Simulation summary

Task: estimate the r2SCAN result for fcc Pa.
Answer: Pa 6d PDOS at EF (states/eV/Pa atom) 0.30 and Pa 5f PDOS at EF (states/eV/Pa atom) 1.11

Task: estimate the r²SCAN+rVV10 result for rhombohedral TaBS [R-3m].
Answer: Ta 5d PDOS at EF (states/eV/Ta atom) 0.33, B 2p PDOS at EF (states/eV/B atom) 0.043 and S 3p PDOS at EF (states/eV/S atom) 0.075

Q: What does r2SCAN give for tetragonal Sc5Se4 [I4/m]?
A: The Sc 3d PDOS at EF (states/eV/Sc atom) is 1.08 and the Se 4p PDOS at EF (states/eV/Se atom) is 0.061.

Task: estimate the r2SCAN result for monoclinic Ba3Mg7In2 [P2/m].
Answer: Ba 5d PDOS at EF (states/eV/Ba atom) 0.99, In 5s PDOS at EF (states/eV/In atom) 0.021 and In 5p PDOS at EF (states/eV/In atom) 0.74

Task: estimate the r2SCAN result for tetragonal SrAgAlGe2 [I-4m2].
Answer: Sr 4d PDOS at EF (states/eV/Sr atom) 0.40, Ag 4d PDOS at EF (states/eV/Ag atom) 0.090, Al 3p PDOS at EF (states/eV/Al atom) 0.26, Ge 4s PDOS at EF (states/eV/Ge atom) 0.14 and Ge 4p PDOS at EF (states/eV/Ge atom) 0.31

Q: What does r2SCAN give for monoclinic In2Ga5 [C2/m]?
A: The In 5s PDOS at EF (states/eV/In atom) is 0.11, the In 5p PDOS at EF (states/eV/In atom) is 0.28, the Ga 4s PDOS at EF (states/eV/Ga atom) is 0.074 and the Ga 4p PDOS at EF (states/eV/Ga atom) is 0.25.

Task: estimate the r²SCAN+rVV10 result for rhombohedral Na4Pu3HfTe8 [R-3m].
Answer: Pu 6d PDOS at EF (states/eV/Pu atom) 0.22, Pu 5f PDOS at EF (states/eV/Pu atom) 2.26, Hf 5d PDOS at EF (states/eV/Hf atom) 0.52, Te 5s PDOS at EF (states/eV/Te atom) 0.004 and Te 5p PDOS at EF (states/eV/Te atom) 0.036

Task: estimate the r2SCAN result for rhombohedral Sc2Co3Ru [R-3m].
Answer: Sc 3d PDOS at EF (states/eV/Sc atom) 0.34, Co 3d PDOS at EF (states/eV/Co atom) 0.87 and Ru 4d PDOS at EF (states/eV/Ru atom) 0.46

Task: estimate the r2SCAN result for orthorhombic KPtUS3 [Cmcm].
Answer: Pt 5d PDOS at EF (states/eV/Pt atom) 0.53, U 6d PDOS at EF (states/eV/U atom) 0.13, U 5f PDOS at EF (states/eV/U atom) 1.34 and S 3p PDOS at EF (states/eV/S atom) 0.17

Q: What does r2SCAN give for tetragonal La2Rh3AgSb4 [P-4m2]?
A: The La 5d PDOS at EF (states/eV/La atom) is 0.42, the La 4f PDOS at EF (states/eV/La atom) is 0.099, the Rh 4d PDOS at EF (states/eV/Rh atom) is 0.50, the Ag 4d PDOS at EF (states/eV/Ag atom) is 0.064, the Sb 5s PDOS at EF (states/eV/Sb atom) is 0.051 and the Sb 5p PDOS at EF (states/eV/Sb atom) is 0.27.

Task: estimate the r2SCAN result for monoclinic Au7Zn5 [C2/m].
Answer: Au 5d PDOS at EF (states/eV/Au atom) 0.063 and Zn 3d PDOS at EF (states/eV/Zn atom) 0.005

Task: estimate the r2SCAN result for Mg2Ir3P [R-3m].
Answer: Ir 5d PDOS at EF (states/eV/Ir atom) 0.52 and P 3p PDOS at EF (states/eV/P atom) 0.18

Q: What does r2SCAN give for monoclinic Ca4AgIn [P21/m]?
A: The Ca 3d PDOS at EF (states/eV/Ca atom) is 0.53, the Ag 4d PDOS at EF (states/eV/Ag atom) is 0.021, the In 5s PDOS at EF (states/eV/In atom) is 0.021 and the In 5p PDOS at EF (states/eV/In atom) is 0.90.

Q: What does r2SCAN give for monoclinic Ba2Mg2Ag [C2/c]?
A: The Ba 5d PDOS at EF (states/eV/Ba atom) is 1.33 and the Ag 4d PDOS at EF (states/eV/Ag atom) is 0.033.

Q: What does r²SCAN+rVV10 give for tetragonal PrAuSb2 [P4/nmm]?
A: The Pr 5d PDOS at EF (states/eV/Pr atom) is 0.25, the Au 5d PDOS at EF (states/eV/Au atom) is 0.073, the Sb 5s PDOS at EF (states/eV/Sb atom) is 0.030 and the Sb 5p PDOS at EF (states/eV/Sb atom) is 0.35.

Task: estimate the r²SCAN+rVV10 result for SrLa4Bi5 [Immm].
Answer: Sr 4d PDOS at EF (states/eV/Sr atom) 0.21, La 5d PDOS at EF (states/eV/La atom) 0.18, La 4f PDOS at EF (states/eV/La atom) 0.097, Bi 6s PDOS at EF (states/eV/Bi atom) 0.002 and Bi 6p PDOS at EF (states/eV/Bi atom) 0.63

Q: What does r2SCAN give for cubic Sr3Ir4Sn4 [I-43m]?
A: The Sr 4d PDOS at EF (states/eV/Sr atom) is 0.51, the Ir 5d PDOS at EF (states/eV/Ir atom) is 0.75, the Sn 5s PDOS at EF (states/eV/Sn atom) is 0.071 and the Sn 5p PDOS at EF (states/eV/Sn atom) is 0.48.

Q: What does r2SCAN give for tetragonal ordered Pd3Sn0.75Si0.25 [P4/mmm]?
A: The Pd 4d PDOS at EF (states/eV/Pd atom) is 0.27, the Sn 5s PDOS at EF (states/eV/Sn atom) is 0.038, the Sn 5p PDOS at EF (states/eV/Sn atom) is 0.049 and the Si 3p PDOS at EF (states/eV/Si atom) is 0.046.

Q: What does r2SCAN give for hexagonal YCu2In [P63/mmc]?
A: The Y 4d PDOS at EF (states/eV/Y atom) is 1.11, the Cu 3d PDOS at EF (states/eV/Cu atom) is 0.13, the In 5s PDOS at EF (states/eV/In atom) is 0.023 and the In 5p PDOS at EF (states/eV/In atom) is 0.59.

Task: estimate the r²SCAN+rVV10 result for orthorhombic TeSe2 [Cmmm].
Answer: Te 5s PDOS at EF (states/eV/Te atom) 0.032, Te 5p PDOS at EF (states/eV/Te atom) 0.073 and Se 4p PDOS at EF (states/eV/Se atom) 0.18

Q: What does r2SCAN give for tetragonal YTi2Ir3 [P4/mmm]?
A: The Y 4d PDOS at EF (states/eV/Y atom) is 0.22, the Ti 3d PDOS at EF (states/eV/Ti atom) is 0.28 and the Ir 5d PDOS at EF (states/eV/Ir atom) is 0.14.

Task: estimate the r2SCAN result for HfNb5C4 [C2/m].
Answer: Hf 5d PDOS at EF (states/eV/Hf atom) 0.20, Nb 4d PDOS at EF (states/eV/Nb atom) 0.60 and C 2p PDOS at EF (states/eV/C atom) 0.082

Task: estimate the r2SCAN result for tetragonal Sc4Mg5Zr4 [I4/m].
Answer: Sc 3d PDOS at EF (states/eV/Sc atom) 1.10 and Zr 4d PDOS at EF (states/eV/Zr atom) 0.99

Task: estimate the r2SCAN result for AgAuIn4 [P4/mmm].
Answer: Ag 4d PDOS at EF (states/eV/Ag atom) 0.045, Au 5d PDOS at EF (states/eV/Au atom) 0.075, In 5s PDOS at EF (states/eV/In atom) 0.093 and In 5p PDOS at EF (states/eV/In atom) 0.32